Computed values

fluorite CaF$_{2}$, $\mathrm{O_{F}}$, charge -1, atom: Ca with 1 O at 2.22 Å and 7 F at 2.38 to 2.49 Å, 2.2 Å from the defect by HSE06 ΔSCF on r²SCAN geometries (remark: such values missed their lab check, which had only other elements) -> Ca 2p binding energy shift with respect to the pristine bulk -1.54 eV